First-principles data

Fe₇Co₃Pd₃Ni (P4mm), (001) plane strained biaxially by +1.2%
functional: PBE
largest spin moment on one atom: 3.009 μB
energy relative to the unstrained cell: 1.748 meV/atom
mean in-plane stress, positive in tension: 1.541 GPa

SrYFe₂O₅ (I4/mmm)
functional: PBE+U
largest spin moment on one atom: 4.130 μB

Mn2CoNi (Pmmm)
functional: PBE
largest spin moment on one atom: 2.522 μB

RbYCr₂O₆ (P4/mmm), uniaxially strained by -3.6% along [100]
functional: HSEsol
largest spin moment on one atom: 1.814 μB